Calculated properties

formula  symmetry  theory  density of states N(E) averaged over approximately E$_F$ ± 0.2 eV [states/eV per atom]  spin polarization near E$_F$ [%]  modulus of rigidity (Hill average) [GPa]  Hill Young's modulus E$_H$ [GPa]  elastic stiffness coefficient c$_{11}$ [GPa]  elastic stiffness coefficient c$_{12}$ [GPa]
Mg3 Mn1 Y2  P4/mmm  DFT (PBEsol)  0.962  -3.63  22.31  57.54  58.71  34.40